compound & symmetry & case & theory & remark & result \\
\hline
Hf$_{2}$Ni$_{2}$Sn(100) surface & P4$_{2}$/mnm, no. 136 & slab thickness = 14.0 Å & SevenNet-l3i5 (machine-learned potential) & - & surface energy 1.3 J/m2 \\
Mo$_{3}$VSe$_{8}$ & Pmm2, no. 25 & neutral Se vacancy (site 2 of 4), 24 atoms per supercell & rMS-RPBEl & doubtful: the cells may be in different spin or electronic states, so their differences needn't come from the stated change & density of states within about 0.4 eV of the Fermi level 0.242 states/eV per atom \\
Y$_{3}$AgZn$_{2}$(101) surface & P4/mmm, no. 123 & slab thickness = 6.7 Å & LDA & - & density of states within about 0.2 eV of the Fermi level 1.171 states/eV per atom \\
CaPdIn$_{2}$(001) surface & Cmcm, no. 63 & slab thickness = 7.7 Å & PBEsol & - & surface energy 1.1 J/m2 \\
CrMn$_{2}$Al(110) surface & P4/mmm, no. 123 & slab thickness = 4.0 Å & PBEsol & doubtful & theoretical band gap 0.0 eV \\
BaAgSn & P4/nmm, no. 129 & neutral antisite Ag on the Sn sublattice, 24 atoms per supercell & PBEsol & - & density of states within about 0.4 eV of the Fermi level 0.590 states/eV per atom \\
MnCo$_{7}$ & Fm-3m, no. 225 & neutral C interstitial defect, 32 atoms per supercell & r2SCAN & - & largest shift of a host atom 0.153 Å \\
UOTe & P4/nmm, no. 129 & neutral O vacancy, 24-atom supercell, elemental reference states & SevenNet-l3i5 (machine-learned potential) & - & defect formation energy 5.2 eV \\
In$_{4}$Ga$_{4}$P$_{7}$As & Cm, no. 8 & - & PBEsol & - & shear modulus (Hill average) 38.94 GPa; Young's modulus (Hill average) 98.96 GPa; Poisson's ratio (Hill average) 0.271; Vickers hardness (empirical estimate) 5.880 GPa \\
Li2MgIn & Fm-3m & (110) surface, 7.0 Å film & r2SCAN+SOC & doubtful: it includes the strain energy of another functional's geometry & surface energy 0.7 J/m2 \\
RuIr$_{2}$Co$_{2}$(0001) surface & R-3m, no. 166 & slab thickness = 10.5 Å & PBEsol+DMFT & - & theoretical band gap 0.0 eV \\
BaVAsO$_{6}$ & P312, no. 149 & - & WC & - & mean electron mass 1.01 m_e \\
BaAgBiTe$_{3}$(010) surface & P2$_{1}$/m, no. 11 & slab thickness = 4.5 Å & HSE06 & - & theoretical smallest direct gap 2.033 eV \\
LaAlSi$_{2}$(11-20) surface & P-3m1, no. 164 & slab thickness = 4.2 Å & HSE06 & - & theoretical band gap 0.0 eV \\
BeZn$_{2}$S$_{3}$(010) surface & Imm2, no. 44 & slab thickness = 11.0 Å & LDA & doubtful: it includes the strain energy of another functional's geometry & surface energy 0.7 J/m2 \\
Ir$_{2}$Co & - & (110)-oriented film, film thickness ~9 Å, {100}-oriented with respect to the parent cubic axes, Rh in place of the outermost Co & MS-PBEl & - & density of states within about 0.2 eV of the Fermi level 1.165 states/eV per atom; spin polarisation near the Fermi level -5.51 %; largest spin moment on one atom 1.453 μB \\
HfTi$_{2}$N$_{2}$(010) surface & Immm, no. 71 & slab thickness = 8.2 Å & r2SCAN & - & surface energy 1.9 J/m2 \\
W$_{2}$CoNi(010) surface & C2/m, no. 12 & slab thickness = 8.3 Å & HSE06 & - & work function 3.9 eV \\
SrNi$_{2}$Ga$_{2}$ & Cmme, no. 67 & substitutional Pd on the Ni site (5-fold site), site fraction 1/12 & r2SCAN & - & density of states within about 0.4 eV of the Fermi level 0.572 states/eV per atom \\
GeSi$_{7}$ & Pmn2$_{1}$, no. 31 & neutral Si self-interstitial, 32-atom host supercell, Si-rich regime & revTPSS & doubtful: it includes the strain energy of another functional's geometry & defect formation energy 3.2 eV \\
Ag$_{2}$GeTe$_{3}$ & Imm2, no. 44 & - & PBEsol & - & energy of formation 0.0 eV/atom \\
AgCu$_{9}$(010) surface & C2/m, no. 12 & slab thickness = 3.6 Å & HSE06 & - & work function 4.5 eV \\
SnGe2Te3 & P3m1 & - & HISS & - & theoretical smallest direct gap 0.995 eV \\
CsKS & P4/nmm, no. 129 & - & PBEsol & - & hole mass (harmonic mean over directions) 1.620 m_e; shear modulus (Hill average) 7.64 GPa; Young's modulus (Hill average) 20.09 GPa; elastic constant C11 30.40 GPa; elastic constant C12 6.47 GPa \\